Calculated properties

r2SCAN meta-GGA run on hexagonal Zr6MnAu2 [P-62m, No. 189] finished: worst-axis ρ_0λ = 28.1 ×10⁻¹⁶ Ω m², current spin polarisation P = -7 %
r2SCAN meta-GGA run on monoclinic Zr2Ti4Au3N3 [C2/c, No. 15] finished: worst-axis ρ_0λ = 46.9 ×10⁻¹⁶ Ω m²
r2SCAN meta-GGA run on tetragonal SrMgZn3 [P42/mmc, No. 131] finished: worst-axis ρ_0λ = 15.4 ×10⁻¹⁶ Ω m²
r2SCAN meta-GGA run on monoclinic Pd8Au2Ge [C2/m, No. 12] finished: worst-axis ρ_0λ = 22.5 ×10⁻¹⁶ Ω m²
r2SCAN meta-GGA run on trigonal SrMgZn2Ge2 [P-3m1, No. 164] finished: worst-axis ρ_0λ = 189 ×10⁻¹⁶ Ω m²
r2SCAN meta-GGA run on Ca3Cu4Sb4 [P-3m1] finished: worst-axis ρ_0λ = 225 ×10⁻¹⁶ Ω m²
r2SCAN meta-GGA run on orthorhombic Sr4PdCu3 [Pmm2, No. 25] finished: worst-axis ρ_0λ = 42.8 ×10⁻¹⁶ Ω m²
r2SCAN meta-GGA run on monoclinic Sr2PdAg2 [C2/m, No. 12] finished: worst-axis ρ_0λ = 31.6 ×10⁻¹⁶ Ω m²
r2SCAN meta-GGA run on tetragonal Mg3WRh4 [I4/mmm, No. 139] finished: worst-axis ρ_0λ = 31.2 ×10⁻¹⁶ Ω m²
r²SCAN+rVV10 run on monoclinic La4SnAsTe2 [P2/m, No. 10] finished: worst-axis ρ_0λ = 33.8 ×10⁻¹⁶ Ω m²
r2SCAN meta-GGA run on tetragonal Tm2Re3Si5 [P4/mnc, No. 128] finished: worst-axis ρ_0λ = 73.3 ×10⁻¹⁶ Ω m²
r2SCAN meta-GGA run on orthorhombic Y6MgAl5 [Cmmm, No. 65] finished: worst-axis ρ_0λ = 34.5 ×10⁻¹⁶ Ω m²